barium manganese niobium oxide (Ba$_{2}$MnNbO$_{6}$) in C2/c, no. 15, at 300 K | r²SCAN+U | 50% quantile of the κ$_{L}$-weighted phonon frequency distribution for a 100 nm grain size: 73 1/cm | 90% quantile of the κ$_{L}$-weighted phonon frequency distribution for a 100 nm grain size: 257 1/cm
hafnium nitride (Hf$_{3}$N$_{4}$) in C2/m, no. 12, at 300 K | r²SCAN | 50% quantile of the κ$_{L}$-weighted phonon frequency distribution for a 100 nm grain size: 112 1/cm | 90% quantile of the κ$_{L}$-weighted phonon frequency distribution for a 100 nm grain size: 252 1/cm
Ge$_{2}$O$_{3}$ in R$\bar{3}$, no. 148, at 600 K | r²SCAN+rVV10 | 50% quantile of the κ$_{L}$-weighted phonon frequency distribution for a 100 nm grain size: 74 1/cm | 90% quantile of the κ$_{L}$-weighted phonon frequency distribution for a 100 nm grain size: 182 1/cm
IrAsS in Pca2$_{1}$, no. 29, at 600 K | r²SCAN | 50% quantile of the κ$_{L}$-weighted phonon frequency distribution for a 100 nm grain size: 95 1/cm | 90% quantile of the κ$_{L}$-weighted phonon frequency distribution for a 100 nm grain size: 153 1/cm
Li$_{3}$BS$_{3}$ in Pnma, no. 62, at 600 K | r²SCAN | 50% quantile of the κ$_{L}$-weighted phonon frequency distribution for a 100 nm grain size: 52 1/cm | 90% quantile of the κ$_{L}$-weighted phonon frequency distribution for a 100 nm grain size: 129 1/cm
Hg2SnSiAs4 in I-4, at 600 K | r²SCAN+rVV10 | 50% quantile of the κ$_{L}$-weighted phonon frequency distribution for a 100 nm grain size: 40 1/cm | 90% quantile of the κ$_{L}$-weighted phonon frequency distribution for a 100 nm grain size: 96 1/cm
Sc$_{3}$BO$_{6}$ in Cmc2$_{1}$, no. 36, at 300 K | r²SCAN | 50% quantile of the κ$_{L}$-weighted phonon frequency distribution for a 100 nm grain size: 105 1/cm | 90% quantile of the κ$_{L}$-weighted phonon frequency distribution for a 100 nm grain size: 354 1/cm
In$_{4}$CdP$_{4}$Se in R3m, no. 160, at 300 K | r²SCAN+rVV10 | 50% quantile of the κ$_{L}$-weighted phonon frequency distribution for a 100 nm grain size: 66 1/cm | 90% quantile of the κ$_{L}$-weighted phonon frequency distribution for a 100 nm grain size: 115 1/cm
Ba$_{3}$BO$_{3}$As in P6$_{3}$/mmc, no. 194, at 300 K | r²SCAN | 50% quantile of the κ$_{L}$-weighted phonon frequency distribution for a 100 nm grain size: 50 1/cm | 90% quantile of the κ$_{L}$-weighted phonon frequency distribution for a 100 nm grain size: 225 1/cm
CaGeS$_{2}$ in Pmc2$_{1}$, no. 26, at 600 K | r²SCAN | 50% quantile of the κ$_{L}$-weighted phonon frequency distribution for a 100 nm grain size: 72 1/cm | 90% quantile of the κ$_{L}$-weighted phonon frequency distribution for a 100 nm grain size: 216 1/cm
Cs2MnSe2 in Ibam, at 300 K | r²SCAN+rVV10 | 50% quantile of the κ$_{L}$-weighted phonon frequency distribution for a 100 nm grain size: 30 1/cm | 90% quantile of the κ$_{L}$-weighted phonon frequency distribution for a 100 nm grain size: 97 1/cm
Sr$_{5}$Ge$_{2}$N$_{6}$ in C2/c, no. 15, at 300 K | r²SCAN | 50% quantile of the κ$_{L}$-weighted phonon frequency distribution for a 100 nm grain size: 104 1/cm | 90% quantile of the κ$_{L}$-weighted phonon frequency distribution for a 100 nm grain size: 420 1/cm
Sr$_{3}$BCNCl$_{2}$ in Pnma, no. 62, at 300 K | r²SCAN | 50% quantile of the κ$_{L}$-weighted phonon frequency distribution for a 100 nm grain size: 71 1/cm | 90% quantile of the κ$_{L}$-weighted phonon frequency distribution for a 100 nm grain size: 211 1/cm
SmOBr in P4/nmm, at 600 K | r²SCAN+rVV10 | 50% quantile of the κ$_{L}$-weighted phonon frequency distribution for a 100 nm grain size: 76 1/cm | 90% quantile of the κ$_{L}$-weighted phonon frequency distribution for a 100 nm grain size: 428 1/cm
lanthanum zinc nickel oxide (La$_{2}$ZnNiO$_{6}$) in R$\bar{3}$, no. 148, at 300 K | r²SCAN+U | 50% quantile of the κ$_{L}$-weighted phonon frequency distribution for a 100 nm grain size: 97 1/cm | 90% quantile of the κ$_{L}$-weighted phonon frequency distribution for a 100 nm grain size: 402 1/cm
Fe$_{3}$B$_{7}$O$_{14}$ in Cc, no. 9, at 600 K | r²SCAN+U | 50% quantile of the κ$_{L}$-weighted phonon frequency distribution for a 100 nm grain size: 92 1/cm | 90% quantile of the κ$_{L}$-weighted phonon frequency distribution for a 100 nm grain size: 324 1/cm
Zn$_{2}$TeO$_{5}$ in C2/c, no. 15, at 300 K | r²SCAN | 50% quantile of the κ$_{L}$-weighted phonon frequency distribution for a 100 nm grain size: 72 1/cm | 90% quantile of the κ$_{L}$-weighted phonon frequency distribution for a 100 nm grain size: 316 1/cm
stannite Cu2MnSnSe4 in I-42m, at 300 K | r²SCAN | 50% quantile of the κ$_{L}$-weighted phonon frequency distribution for a 100 nm grain size: 40 1/cm | 90% quantile of the κ$_{L}$-weighted phonon frequency distribution for a 100 nm grain size: 92 1/cm
AlCdSbS in R3m, no. 160, at 300 K | r²SCAN+rVV10 | 50% quantile of the κ$_{L}$-weighted phonon frequency distribution for a 100 nm grain size: 55 1/cm | 90% quantile of the κ$_{L}$-weighted phonon frequency distribution for a 100 nm grain size: 101 1/cm
copper manganese chromium selenide (CuMnCr$_{4}$Se$_{8}$) in F$\bar{4}$3m, no. 216, at 300 K | r²SCAN | 50% quantile of the κ$_{L}$-weighted phonon frequency distribution for a 100 nm grain size: 57 1/cm | 90% quantile of the κ$_{L}$-weighted phonon frequency distribution for a 100 nm grain size: 120 1/cm
RuMgSbO$_{6}$ in P4$_{2}$nm, no. 102, at 300 K | r²SCAN | 50% quantile of the κ$_{L}$-weighted phonon frequency distribution for a 100 nm grain size: 111 1/cm | 90% quantile of the κ$_{L}$-weighted phonon frequency distribution for a 100 nm grain size: 252 1/cm
Sr$_{2}$NaIO$_{6}$ in P2$_{1}$/c, no. 14, at 600 K | r²SCAN | 50% quantile of the κ$_{L}$-weighted phonon frequency distribution for a 100 nm grain size: 52 1/cm | 90% quantile of the κ$_{L}$-weighted phonon frequency distribution for a 100 nm grain size: 239 1/cm
Li$_{3}$GdB$_{2}$O$_{6}$ in P2$_{1}$/c, no. 14, at 600 K | r²SCAN | 50% quantile of the κ$_{L}$-weighted phonon frequency distribution for a 100 nm grain size: 56 1/cm | 90% quantile of the κ$_{L}$-weighted phonon frequency distribution for a 100 nm grain size: 178 1/cm
MnBaPF in P4/nmm, no. 129, at 600 K | r²SCAN | 50% quantile of the κ$_{L}$-weighted phonon frequency distribution for a 100 nm grain size: 68 1/cm | 90% quantile of the κ$_{L}$-weighted phonon frequency distribution for a 100 nm grain size: 172 1/cm